DFT results

CuGaSSe (Cc) was studied in SevenNet-0 (machine-learned potential), where its formation energy equals -0.53 eV per atom. Na2CuBiF6 (No. 123) was studied in PBE, where its formation energy equals -2.13 eV per atom. Within PBEsol, Al6S7 (No. 11) is found to have a formation energy of -0.88 eV per atom. Ge3Sn3N8 (No. 6) was studied in LDA, where its formation energy equals -0.08 eV per atom. Within PBE, ScBN2 (No. 123) is found to have a formation energy of 0.09 eV per atom. HgGeNAs (P3m1) was studied in PET-OMAD-S (machine-learned potential), where its formation energy equals 0.35 eV per atom. tetragonal GeS2 (No. 122) was studied in SevenNet-l3i5 (machine-learned potential), where its formation energy equals -0.32 eV per atom. Experimentally, GeS2 (phase not stated) has a formation enthalpy of -125.4 kJ/mol (298 K). Within r²SCAN+rVV10, PtNiGeSi (P4mm) (remark: doubtful: it includes the strain energy of another functional's geometry) is found to have a formation energy of -0.34 eV per atom. Within PBEsol, KVS2 (No. 160) is found to have a formation energy of -1.05 eV per atom. Within PBE, L12 Fe3Ga (Pm-3m) is found to have a formation energy of -0.13 eV per atom. InCuAl2O4 (P-6m2) was studied in LDA, where its formation energy equals -2.40 eV per atom. CrTiNbN3 (No. 156) was studied in PBEsol, where its formation energy equals -1.24 eV per atom. SnGe2Sb2Te6 (R3m) was studied in r²SCAN+rVV10, where its formation energy equals -0.11 eV per atom. Within PBEsol, Cu3Sn (No. 187) is found to have a formation energy of 0.29 eV per atom. In the lab, Cu3Sn (phase not stated) shows a formation enthalpy of -8 kcal/mol (298 K). Within LDA, CdSnSeTe (No. 46) (remark: doubtful: it includes the strain energy of another functional's geometry) is found to have a formation energy of -0.22 eV per atom. Nb2TeC (No. 44) was studied in SevenNet-0 (machine-learned potential) (remark: doubtful: it relaxed to a cell whose proportions differ from the given one's by over 8%), where its formation energy equals -0.16 eV per atom. YIn2N3 (No. 164) was studied in PET-MAD-S 1.6 (machine-learned potential), where its formation energy equals -0.65 eV per atom. Within PBE, Y2ScAlN4 (No. 166) is found to have a formation energy of -1.56 eV per atom. Within PBEsol, CaMg2AsBi (No. 156) is found to have a formation energy of -0.72 eV per atom. Within PET-OMat-S (machine-learned potential), Sn3SiC4 (P-43m) is found to have a formation energy of 0.56 eV per atom. Within PBEsol, Cr2Tl (No. 139) is found to have a formation energy of 0.56 eV per atom. Within PBEsol, In2GaAlN4 (No. 156) (ordered P3m1 structure with 10% unlike-atom pairs) (remark: doubtful: it includes the strain energy of another functional's geometry) is found to have a formation energy of -0.41 eV per atom. Within PET-OMat-S (machine-learned potential), Ti2NiCN2 (No. 156) is found to have a formation energy of -0.78 eV per atom. Within PBE+D3, beta-Ge3N4 (remark: doubtful: it includes the strain energy of another functional's geometry) is found to have a formation energy of -0.10 eV per atom. In the lab, Ge3N4 (phase not stated) shows a formation enthalpy of -67 kJ/mol (298 K).